Task: estimate the PBE0 result for F [Fmmm] (at 6 GPa).
Answer: calculated band gap 6.05 eV